First-principles data

formula; symmetry; case; method; remark; result
Si; #227; Zn_i at the core of the undissociated 60° dislocation, Burgers vector 1/2⟨110⟩, line along ⟨110⟩, glide plane (111), core structure: glide set, with a 5/7 ring and its core atoms paired along the line, one defect per 15.4 Å of line; DFT-r2SCAN; "this method missed its lab check; the clean dislocation would itself be charged"; binding energy to the dislocation (positive if they attract, Fermi level at mid-gap, charge 0 at the core and +1 in the bulk) 1.48 eV
indium phosphide (InP); #216; Sn_In at the In core of the 90° Shockley partial dislocation, Burgers vector 1/6⟨112⟩, line along ⟨110⟩, glide plane (111), core structure: glide set, with the double-period reconstruction, one defect per 16.7 Å of line; HSE06 on r²SCAN geometries; "the same calculation in r2SCAN missed its lab check in Si; includes the potential of a charged line, which depends on the cell"; "binding energy to the dislocation (positive if they attract, Fermi level 0.82 eV above the valence band) 0.84 eV; binding energy to the dislocation (positive if they attract, Fermi level 1.35 eV above the valence band) 0.84 eV"
SiC; #186; Sc_Si at the Si core of the Frank partial bounding an intrinsic stacking fault, 4H polytype, Burgers vector 1/4[0001], line along ⟨11-20⟩, fault plane (0001), lowest core structure found, one defect per 12.3 Å of line; HSE06 on r²SCAN geometries; "the same calculation in r2SCAN missed its lab check in Si; the clean core has a lower form, which was corrected for"; "binding energy to the dislocation (positive if they attract, Fermi level at mid-gap, charge 0 at the core and -1 in the bulk) 2.40 eV; binding energy to the dislocation (positive if they attract, charge 0) 3.52 eV; binding energy to the dislocation (positive if they attract, charge -1) 2.12 eV"